DFT results

According to PBE0-D3(BJ)/SMD//B3LYP-D4, hydrolysis of the Sn–O bond in the SnO cluster model Sn(OH)-OSnOH by H2O in aqueous solution (3 further explicit waters, in pure water, hydrolysis) (remark: this method missed its lab check; rough, as its top isn't a saddle; the metal has fewer neighbors than in many solids, so may react far more easily than its film; the metal may hold too few waters; ωB97M-V's barriers on metals are below measured ones; forms with a further bridge, which can be much lower, were left out) has a free energy of activation ΔG_act (25 °C, max. rise from reactants or any prior minimum) of 24.0 kJ mol⁻¹ and a log₁₀(k_TST/s⁻¹) per bond (pure H₂O, 25 °C) of 8.6. According to transition-state theory on HSE06-D3(BJ)//r²SCAN+rVV10 with a ωB97M-V cluster correction, the etch step H(g) → H (on its neighbour Si), with the surface's Si-Si parted (the first reaction of H• near the Si-Si back bond of (*Ge)(*GeCl)(*Si)SiCl) on 2×1-reconstructed Si₀.₅Ge₀.₅(100) surface, one Cl per dimer atom (1.22 nm² cell) (remark: r2SCAN+rVV10 missed its lab check on barriers; a lower path may exist; another bond may react more easily; one random arrangement of the alloy; semilocal DFT tends to lower or remove radicals' barriers; the saddle may be that of another motion) has a log10(rate/s⁻¹) per free site, from the gas at 1 Torr and 25 °C of 3.8, a log10(rate/s⁻¹) per free site, from the gas at 1 Torr and 250 °C of 4.4 and a log10(rate/s⁻¹) per free site, from the gas at 1 Torr and 600 °C of 4.8. At the HSE06 on r²SCAN geometries level, an In atom (bonded to 6 O at 2.03 to 2.52 Å) in amorphous indium gallium oxide with an atomic In:Ga ratio of 1:2 (defect-free, quenched sample 7) (remark: such values missed their lab check, which had only other elements; a learned potential made the glass) shows a quadrupole coupling constant C_Q of ¹¹⁵In of -317 MHz. At the HSE06 level, Ge_Al-Hf_Al in 2H-aluminum nitride (charge -1, spin 1/2, about Cs symmetry, nucleus: N with 3 Al at 1.88 to 1.90 Å and 1 Ge at 2.00 Å, 4.11 Å from the atom with the most spin, mean of 2 alike) shows a spin-up minus spin-down p occupation in the atom's PAW sphere of 0.017 electrons.